## Ag2Cu7O8 (Pmmm, no. 47)
r2SCAN results
formation energy: -0.61 eV per atom

## CsAgBr2 (P3221, no. 154)
r2SCAN+rVV10 results
formation energy: -1.20 eV per atom

## PaBeGe (I41md)
r2SCAN results
formation energy: -0.42 eV per atom

## Ca2BC2N2(CN) (P1, no. 1)
r2SCAN results
formation energy: -0.37 eV per atom

## Mg2MoB5 (Amm2, no. 38), treated as non-magnetic
r2SCAN results
formation energy: -0.03 eV per atom

## CsCu3ZrS4 (C2221, no. 20)
r2SCAN+rVV10 results
formation energy: -0.98 eV per atom

## NaPd2O3 (R-3m, no. 166)
HSE06+D3 results
formation energy: -0.75 eV per atom

## La3Ti2N5I2 (I4/mmm)
r2SCANh results
formation energy: -1.88 eV per atom